When Be4CrN4 (P63mc) is calculated with DFT (r2SCAN), the calculated E_gap is 0.55 eV.
We ran hybrid DFT (HSE06) on tetragonal In8Zn5HgPbSe20 (I-4) and found that its calculated E_gap is 1.04 eV.